Calculated properties

formula	system	method	remark	result
insertion ScCl$_{3}$(g) + SiHCl(g) → Sc(SiHCl$_{2}$)Cl$_{2}$(g)	-	CCSD(T)//ωB97X-D3(BJ)	the same calculation in ωB97M-V missed its lab check on transition metals' reaction enthalpies; a species has a lower isomer; the bond is only partly broken in the product	298 K reaction enthalpy -126.2 kJ/mol
formation of PtHBrCl2(CO)2 from PtCl2(CO)2 and HBr by gas-phase oxidative addition	-	PBE0-D3(BJ)//ωB97X-D3(BJ)	the same calculation in ωB97M-V missed its lab check on transition metals' reaction enthalpies	298 K reaction enthalpy 92.2 kJ/mol
gas-phase formation of SiH$_{2}$ClOC(CH$_{3}$)(O) and HCl from SiH$_{2}$Cl$_{2}$ and CH$_{3}$C(O)OH by protonolysis	-	PBE0-D3(BJ)//ωB97X-D3(BJ)	-	298 K reaction enthalpy 7.8 kJ/mol
the gas-phase ligand exchange NbI5 + SiH2Cl2 → NbHI4 + SiHCl2I	-	ωB97M-V//ωB97X-D3(BJ)	not checked against measurements	298 K reaction enthalpy -6.8 kJ/mol; reaction Gibbs energy Δ$_{r}$G at 100 °C and 1 bar -13.0 kJ/mol; reaction Gibbs energy Δ$_{r}$G at 200 °C and 1 bar -15.0 kJ/mol; reaction Gibbs energy Δ$_{r}$G at 300 °C and 1 bar -17.1 kJ/mol; reaction Gibbs energy Δ$_{r}$G at 400 °C and 1 bar -19.3 kJ/mol
gas-phase formation of GeH$_{3}$N(CH$_{3}$)$_{2}$ and H$_{2}$ from GeH$_{4}$ and HN(CH$_{3}$)$_{2}$ by protonolysis	-	CCSD(T)//ωB97X-D3(BJ)	-	298 K reaction enthalpy 6.5 kJ/mol
gas-phase protolytic ligand exchange between RhCl(PF3)2 and (CH3)3CNH2 forming Rh((CH3)3CNH)(PF3)2 and HCl	-	r²SCAN-D4//ωB97X-D3(BJ)	the same calculation in ωB97M-V missed its lab check on transition metals' reaction enthalpies	298 K reaction enthalpy 56.1 kJ/mol
gas-phase oxidative addition CoCp(CO) + GeH4 → CoH(GeH3)Cp(CO)	-	PW6B95-D3(BJ)//ωB97X-D3(BJ)	the same calculation in ωB97M-V missed its lab check on transition metals' reaction enthalpies	298 K reaction enthalpy -56.0 kJ/mol
the gas-phase reaction MoH2Cp2 + Si(NH2)4 → MoH(NHSi(NH2)3)Cp2 + H2	second reactant: a molecular model of an amino group; surface modeled: silicon nitride	ωB97M-V//ωB97X-D3(BJ)	not checked against measurements	298 K reaction enthalpy 57.6 kJ/mol; reaction Gibbs energy Δ$_{r}$G at 100 °C and 1 bar 74.8 kJ/mol; reaction Gibbs energy Δ$_{r}$G at 200 °C and 1 bar 79.9 kJ/mol; reaction Gibbs energy Δ$_{r}$G at 300 °C and 1 bar 84.8 kJ/mol; reaction Gibbs energy Δ$_{r}$G at 400 °C and 1 bar 89.6 kJ/mol